Simulation summary

rMS-RPBEl predicts that Hf2ZrVN2 [Pm, #6] (at the lattice parameters of Hf2TiVN2) has a N(E) within ~0.2 eV of EF of 0.410 states/eV per atom.
r2SCAN meta-GGA gives Cs3BS3 [P63/m, #176] a density ρ of 2.310 g/cc, a mean nearest-neighbour distance of 2.547 Å, a lattice parameter a of 12.86 Å, a length of lattice vector c of 5.076 Å and a mean nearest-neighbour distance of S of 1.839 Å.
DFT (PBEsol) gives RbAuS [Cmcm] a ΔHf of -0.73 eV atom⁻¹.
PET-MAD-S 1.6 (machine-learned potential) predicts that Ru2GaP [P4/mmm, #123] has a V/N of 12.9 A^3/atom.
evGW@r²SCAN gives La2ZnPdO6 [R-3] a calculated VBM–CBM gap of 3.59 eV.
DFT (PBEsol) predicts that InSnBi [F-43m, #216] has a V/N of 32.4 A^3/atom.
AM05 predicts that Bi5SbWO12 [P1] (+1.5% biaxial strain in the (010) plane) has a calculated VBM–CBM gap of 2.29 eV.
r2SCAN meta-GGA gives Sn6O [P-31m, #162] a N(E) within ~0.2 eV of EF of 0.521 states/eV per atom.